The reaction MoF5* + H2 → MoHF4* + HF on model SiOCH (amorphous SiO₂, methylated, Si-CH₃: 2.8/nm², OH: 1.4/nm²) after the step MoF₆ + O-H* → O-MoF₅* + HF (1.45 nm² surface unit cell, gas-phase pressure of 10 Pa) was studied in transition-state theory on r2SCAN+rVV10 (remark: not checked against measurements; one patch of a glass that a learned potential made; the slab may have a lower form), where its Ea(from adsorbed state, 250 °C) in the Arrhenius rate law equals 1.55 eV, its log₁₀ of the Arrhenius prefactor for the surface reaction starting from the adsorbed state, in s⁻¹, at 250 °C equals 9.6, its log10[k(250 °C)/s⁻¹] for the adsorbed precursor state reacting equals -5.3, its base-10 logarithm of the reverse rate coefficient in s⁻¹ at 250 °C equals 6.8, its Ea for desorption of the gaseous product (Arrhenius, 250 °C) equals 0.52 eV and its log10(A_des / s⁻¹) for the gaseous product at 250 °C equals 15.9.